compound  space group  theory  result
ordered Zn0.8Hg0.2Se0.2Te0.8  I4mm  r2SCAN  density of states within about 0.2 eV of the Fermi level 0.235 states/eV per atom
BeHgZn3S5  Imm2  DD-r2SCANH  calculated band gap 2.85 eV